{"formula": "ZnTe", "sg": "P6422", "xc": "HSE06@PBE", "theoretical band gap [eV]": 0.98, "lab value": "ZnTe (F-43m): band gap = 2.26 eV (bulk)"}
{"formula": "SnMoTe4", "sg": "P2/m", "xc": "MACE-MPA-0 (machine-learned potential)", "remark": "doubtful: it includes the strain energy of another functional's geometry", "formation energy per atom [eV atom⁻¹]": -0.11}
{"formula": "GeSi2N4", "sg": "Pm", "case": "under uniaxial strain of +2% in the [010] direction", "xc": "LDA", "unit-cell edge length a [Å]": 7.699, "unit-cell parameter b [Å]": 3.016, "unit-cell parameter c [Å]": 7.706, "density [g/cm³]": 3.951, "⟨d_NN⟩ [Å]": 1.752, "shortest Si–X distance (X in the first shell) [Å]": 1.716}
{"formula": "SnCrCuS4", "sg": "Imma", "case": "+4.5% shear deformation between [100] and [001]", "xc": "PBEsol", "⟨d_NN⟩ [Å]": 2.329, "shortest Cr–X distance (X in the first shell) [Å]": 2.366, "longest Cr–X distance (X = first-shell neighbor) [Å]": 2.412}